Calculated properties

BaAg2S2 (space group P-3m1), (11-20) surface, 6.5 Å film by DFT (PBE) -> electron affinity 2.7 eV
trigonal CdHgTe₂ (space group P3m1, #156), (11-20) surface, thickness t = 4.7 Å by DFT (PBE) -> electron affinity 3.5 eV
monoclinic Al₄PAs₃ (space group Cm, #8), (010) surface, thickness t = 4.0 Å by HSE06@PBE -> electron affinity 3.4 eV
3R-MoSe₂, free-standing 2D crystal, number of layers: 2 by rev-vdW-DF2 (remark: doubtful) -> electron affinity 4.1 eV
rhombohedral Mg₂SSe (space group R3m, #160), (11-20) surface, thickness t = 6.1 Å by DFT-LDA -> electron affinity 3.5 eV
GaAs, (110) film, about 10 Å thick by HSE06@PBE -> electron affinity 3.9 eV
rutile SnO2 (space group P42/mnm), (100) surface, 7.2 Å film by DFT (PBEsol) -> electron affinity 6.5 eV [experiment: SnO2 (P42/mnm): electron affinity 4.5 eV]
orthorhombic tridymite (SiO₂) (space group C222₁, #20), (110) surface, thickness t = 8.8 Å by DFT (PBE) -> electron affinity 4.5 eV [experiment: SiO2 (phase not stated): electron affinity 0.9 eV]
rhombohedral Sc₂O₃ (space group R-3c, #167), (0001) surface, thickness t = 9.6 Å by r2SCAN meta-GGA -> electron affinity 3.7 eV
BiSbSeTe2, sheet by DFT (PBE) (remark: doubtful) -> electron affinity 4.6 eV
rhombohedral Li₅Cl₃Br₂ (space group R-3m, #166), (11-20) surface, thickness t = 3.6 Å by DFT-LDA -> electron affinity 2.2 eV
monoclinic Ge₂Sb₄Se₃Te₅ (space group Cm, #8), free-standing 2D crystal, 1-layer-thick film by rev-vdW-DF2 (remark: doubtful) -> electron affinity 5.4 eV
tetragonal Zn₅S₄Te (space group I-4m2, #119), (100) surface, thickness t = 7.8 Å by DFT (PBE) (remark: doubtful: the cells may differ in a second way, such as a distortion that only some of them made, so their differences needn't come from the stated change) -> electron affinity 3.6 eV
lonsdaleite Ge, (10-10) surface, H-terminated 13.9 Å slab by DFT-LDA -> electron affinity 3.2 eV
MnPtSe₄, free-standing 2D crystal by WC -> electron affinity 5.1 eV
Al2PAs (space group Cm), (010) surface, 4.0 Å film by DFT (PBEsol) -> electron affinity 3.8 eV
orthorhombic SnSi₂Ge₃ (space group Pmn2₁, #31), (100) surface, H-terminated 4.1 Å slab by HSE06@PBE -> electron affinity 2.8 eV
tetragonal PbZnPF (space group P4/nmm, #129), (100) surface, thickness t = 7.9 Å by HSE06@PBE -> electron affinity 3.3 eV
monoclinic W₂SSe₃ (space group C2/m, #12), free-standing 2D crystal, number of layers: 2 by PBE+D3(BJ) -> electron affinity 3.9 eV
WSeTe, neutral missing Se atom in a sheet, simulation box of 36 atoms by DFT (PBEsol) (remark: doubtful) -> electron affinity 4.2 eV
Ga2TeSe, sheet by PBEsol+D3 (remark: doubtful) -> electron affinity 4.1 eV
As, sheet, under +2% of biaxial strain in its plane by DFT-LDA -> electron affinity 4.3 eV
trigonal TiSiC₂ (space group P3m1, #156), (11-20) surface, thickness t = 9.7 Å by r2SCAN meta-GGA -> electron affinity 3.2 eV
wurtzite GaP, (11-20) surface, thickness t = 7.7 Å by DFT (PBEsol) -> electron affinity 3.9 eV [experiment: GaP (F-43m): electron affinity 4 eV (300 K)]